Simulation summary

ScSb₃Te₆ (space group R-3m), (0001) face
functional: r2SCAN+D4
E_surf: 0.12 J/m2

Ru4AlSi3 (space group P4/mmm), (103) surface
functional: r²SCAN
E_surf: 2.23 J/m2

Ba₃P (space group C2/m), (111) face
functional: LDA
E_surf: 0.39 J/m2

Cs3TaNb2O6F6 (space group Pc), (100) surface
functional: r²SCAN
E_surf: 0.53 J/m2